Within HSE06, Pb incorporated on the Sn sublattice in La3Sn4Bi [I4/mcm] (site fraction 1/16) is found to have a mean density of states in a window of roughly ±0.4 eV centred on EF of 0.461 states/eV per atom.
A neutral Sc-on-Bi antisite in Sc4BiSe3 [Pmmm] (32-atom cell) was studied in LDA, where its mean density of states in a window of roughly ±0.4 eV centred on EF equals 0.714 states/eV per atom.
Within r²SCAN+rVV10, Ni4Pd [Immm] is found to have a mean density of states in a window of roughly ±0.4 eV centred on EF of 1.177 states/eV per atom, a spin polarization around the Fermi energy of -75.40 % and a maximum atom-resolved spin moment of 0.858 Bohr magnetons.
Within r2SCAN, δ-Ni2Al3 [P-3m1] is found to have a mean density of states in a window of roughly ±0.4 eV centred on EF of 0.262 states/eV per atom.
Hf2Nb2CN2 [Imm2] was studied in OFR2, where its mean density of states in a window of roughly ±0.4 eV centred on EF equals 0.415 states/eV per atom.
Within r2SCAN, Al incorporated on the Si sublattice in MgLaRhSi2 [I-4m2] (site fraction 1/10) is found to have a mean density of states in a window of roughly ±0.4 eV centred on EF of 0.524 states/eV per atom.
A neutral Al vacancy in YCu3Al2 [P6/mmm] (54-atom cell) was studied in r2SCAN, where its mean density of states in a window of roughly ±0.4 eV centred on EF equals 0.431 states/eV per atom.
TaAlCo2Cu2 [Imm2] was studied in vdW-DF3-opt1, where its mean density of states in a window of roughly ±0.4 eV centred on EF equals 0.750 states/eV per atom.